Calculated properties

At the r2SCAN+rVV10 level, C12H8F12I2N2 (P-1) shows a VB1–VB2 splitting of 0.00 eV.